* Pd3CaP (P4/nmm, no. 129): r2SCAN share of sunlight that a flat surface absorbs 47 %, plasmonic quality −ε1/ε2 at 532 nm 0.12, reflectance at 532 nm 52 %, transmittance of daylight through a film 10 nm thick 26 %, contrast of the reflectance between polarisations at 532 nm 19 points
* Ti2CCl2 MXene: r²SCAN+rVV10 share of sunlight that a flat surface absorbs 56 %, plasmonic quality −ε1/ε2 at 633 nm 0.00, reflectance at 633 nm 35 %
* TaHfB4 (Immm, no. 71): r2SCAN share of sunlight that a flat surface absorbs 33 %, plasmonic quality −ε1/ε2 at 633 nm 0.51, reflectance at 633 nm 61 %, contrast of the reflectance between polarisations at 633 nm 5 points, ratio of the second-greatest to the greatest of the three principal plasma energies 0.96
* Pt3PdRhBa (P-6m2, no. 187): r2SCAN share of sunlight that a flat surface absorbs 33 %, plasmonic quality −ε1/ε2 at 633 nm 0.39, reflectance at 633 nm 63 %, transmittance of daylight through a film 10 nm thick 21 %, contrast of the reflectance between polarisations at 633 nm 8 points, mean ε2 of the transitions between bands from 800 to 2500 nm 50.5
* Pd2SrGe2 (I4/mmm, no. 139): r2SCAN share of sunlight that a flat surface absorbs 40 %, plasmonic quality −ε1/ε2 at 633 nm 0.40, reflectance at 633 nm 55 %, transmittance of daylight through a film 10 nm thick 50 %, contrast of the reflectance between polarisations at 633 nm 21 points, ratio of the second-greatest to the greatest of the three principal plasma energies 0.95
* Al3Zn (Pm-3m, no. 221): r2SCAN share of sunlight that a flat surface absorbs 11 %, plasmonic quality −ε1/ε2 at 300 nm 4.72, reflectance at 300 nm 90 %, transmittance of daylight through a film 10 nm thick 7 %
* MgZnGa (P63mc): r2SCAN share of sunlight that a flat surface absorbs 27 %, plasmonic quality −ε1/ε2 at 300 nm 1.88, reflectance at 300 nm 77 %, transmittance of daylight through a film 10 nm thick 11 %, contrast of the reflectance between polarisations at 300 nm 9 points
* SrMg2Cd2 (I4/mmm): r²SCAN+rVV10 share of sunlight that a flat surface absorbs 26 %, plasmonic quality −ε1/ε2 at 300 nm 1.27